formula & space group & method & remark & ω$_{max}$(Γ) [1/cm] \\
\hline
Cu2FI & P3m1 & SevenNet-0 (machine-learned potential) & doubtful: it relaxed to a cell whose proportions differ from the given one's by over 8%; without LO-TO splitting & 317 \\